DFT-HSE06 run on TiWNi2Si2 in #11, manganese-on-nickel substitution (site 2 of 2), substitution level 1/8 finished: density of states within about 0.4 eV of the Fermi level = 0.373 states/eV per atom